1. dehydrated amorphous SiO$_{2}$ surface exposing strained silicon atoms and bearing 1.4 free OH groups per square nanometer, C atom (bonded to 2 H and 2 C; one of 2 alike) of intact adsorbed trimethyl(pyrrolidino)silane, coverage 0.69 × 10¹⁴ cm⁻²: r²SCAN ΔSCF on r²SCAN+rVV10 geometries (remark: not checked against measurements; one small patch, and a learned potential made the glass; the surface is metastable, as it has a lower form) core-level C 1s binding-energy shift (relative to C bonded to 2 H and 2 C in gaseous SiMe3(NC4H8)) 0.32 eV, initial-state part of the C 1s shift (relative to C bonded to 2 H and 2 C in gaseous SiMe3(NC4H8)) 1.06 eV, final-state (screening) part of the C 1s shift (relative to C bonded to 2 H and 2 C in gaseous SiMe3(NC4H8)) -0.74 eV